DFT results

- ordered Hf<sub>0.75</sub>Ti<sub>0.25</sub>Rh [P4/mmm, tetragonal]: DFT-r2SCAN ε″ (interband, 0.5 eV) 117, ε″ (interband, 0.75 eV) 37, ε″ (interband, 1 eV) 19, ε″ (interband, 1.25 eV) 14, ε″ (interband, 1.5 eV) 12, ε″ (interband, 2 eV) 9.7
- Hf<sub>5</sub>VSb<sub>2</sub> [I4/mcm, tetragonal]: DFT-r2SCAN ε″ (interband, 3 eV) 16, ε″ (interband, 5 eV) 9.8
- BaRhSnGe [P4/nmm, tetragonal]: DFT-r2SCAN ε″ (interband, 0.5 eV) 14, ε″ (interband, 0.75 eV) 16, ε″ (interband, 1 eV) 18, ε″ (interband, 1.25 eV) 21, ε″ (interband, 1.5 eV) 20, ε″ (interband, 2 eV) 12
- CaAgSn [P-6m2, hexagonal]: DFT-r2SCAN ε″ (interband, 3 eV) 13, ε″ (interband, 5 eV) 5.2
- CaFe<sub>5</sub>As<sub>3</sub> [P2<sub>1</sub>/m, monoclinic]: DFT-r2SCAN ε″ (interband, 3 eV) 10, ε″ (interband, 5 eV) 8.1
- WPt<sub>6</sub>Au [P4/mmm, tetragonal]: DFT-r2SCAN ε″ (interband, 0.5 eV) 71, ε″ (interband, 0.75 eV) 68, ε″ (interband, 1 eV) 58, ε″ (interband, 1.25 eV) 54, ε″ (interband, 1.5 eV) 57, ε″ (interband, 2 eV) 45
- Mg2CuAg5 [Pbam]: DFT-r2SCAN ε″ (interband, 3 eV) 7.6, ε″ (interband, 5 eV) 3.5
- CaPt<sub>4</sub>Ga<sub>2</sub>Al [R-3m, rhombohedral]: DFT-r2SCAN ε″ (interband, 3 eV) 7.6, ε″ (interband, 5 eV) 5.9